DFT results

[mTASK] triclinic Mn3HgTe4 (space group P1, No. 1), +3% uniaxial strain along [010]: maximum atom-resolved spin moment = 4.594 μB
[HSE06+D3(BJ)] orthorhombic CuSiSO2 (space group Pmc2_1, No. 26): maximum atom-resolved spin moment = 0.559 μB
[r2SCAN+rVV10] orthorhombic KRbCrH5 (space group Pmmm, No. 47) (remark: not the ground state): maximum atom-resolved spin moment = 2.338 μB
[PBE0-1/3] cubic NiZrF6 (space group Fm-3m, No. 225), -0.75% biaxial strain in the (001) plane: maximum atom-resolved spin moment = 1.835 μB, E_strained − E_unstrained = 1.376 meV atom⁻¹, average of the two in-plane principal stresses (tension taken as positive) = -1.876 GPa
[HSE06] rhombohedral NaIrF6 (space group R-3, No. 148), +3% uniaxial strain along [1-100], other dimensions held: maximum atom-resolved spin moment = 1.400 μB
[PBEsol+SOC] orthorhombic MnSiO3 (space group Pmma, No. 51), on the lattice of CuSiO3: maximum atom-resolved spin moment = 4.417 μB, magnitude of the largest atomic orbital magnetic moment = 0.000 μB
[r2SCAN] hexagonal GdCuO2 (space group P6_3/mmc, No. 194): maximum atom-resolved spin moment = 6.916 μB
[HSE12s] monoclinic Fe2As2O7 (space group C2/m, No. 12) (remark: doubtful: it relaxed to a cell whose proportions differ from the given one's by over 8%): maximum atom-resolved spin moment = 3.668 μB